Computed values

Formula, Symmetry, Theory, Result
Ag7Se3F, #8, r2SCAN, states at the Fermi level 0.14 per eV per atom
AgBi2ScS5, #36, r2SCAN, calculated band gap 1.1 eV